Sr₂PtH₄ (strontium platinum hydride) (space group I4/mmm, No. 139); r²SCAN; hole effective mass mh* harmonically averaged over directions: 0.519 m₀
YNi4Sn (space group Cmmm); GGA-PBEsol; ΔHf: -0.42 eV per atom